Computed values

crystal; case; method; remark; result
amorphous mixed oxide of indium, gallium and zinc in the atomic proportions 5:1:3; "In atom (with a share of the trapped electrons; neighbours O at 2.22, 2.27, 2.29, 2.31 and 2.31 Å; nearest metal Zn at 2.68 Å; 4.77 Å from the defect) at interstitial H (charge -1; as a hydroxyl; nearest metals Zn at 2.4 Å, Zn at 2.4 Å, In at 2.7 Å, In at 2.7 Å and Ga at 2.7 Å)"; LAK ΔSCF on r²SCAN geometries; "not checked against measurements; a learned potential made the glass; it may ionize in a larger cell; metals trap two of the electrons, and in HSE06 such forms are almost never as stable as charge +1; without the cell's charged background, about 0.2 eV higher per unit of positive charge"; core-electron binding energy shift ΔCEBE of In 3d from the In mean in the defect-free film -0.46 eV
amorphous indium-zinc oxide (1:3 In:Zn); "Zn atom (bonded to 4 O; 3.49 Å from the defect) at an O vacancy holding one H (charge +1; as H on metal; the missing O was bonded to 1 In and 3 Zn; nearest metals Zn at 1.9 Å, In at 2.1 Å, Zn at 2.3 Å, Zn at 2.8 Å and Zn at 3.2 Å)"; HSE06 on r²SCAN geometries; "such values missed their lab check; a learned potential made the glass"; nuclear quadrupole coupling constant C_Q of ⁶⁷Zn 29.7 MHz